| Formula | System | Method | Remark | Ga 2p3/2 CLS relative to the substrate component [eV] | Initial-state contribution to the substrate-referenced gallium 2p3/2 binding-energy shift [eV] | Ga 2p3/2 final-state shift vs. the substrate line [eV] |
|---|---|---|---|---|---|---|
| bare, unpassivated (101̄0) GaN | surface Ga atom (bonded to 3 N, and to C of the adsorbate; 0.1 Å above the adsorbate-free surface's top heavy atom) beside intact adsorbed C2H4, at a coverage of 1.01/nm² | r2SCAN ΔSCF on r2SCAN+rVV10 geometries | its lab check passed, but had no case like this | 0.08 | -0.05 | 0.13 |